GW (G0W0 from PBEsol) run on rhombohedral InF3 [R-3c] finished: computed band-gap energy = 7.45 eV [expt.: band gap 8.2 eV]
WC run on rhombohedral TiSiC2 [R3m], (0001) in-plane biaxial strain of +2% finished: computed band-gap energy = 1.28 eV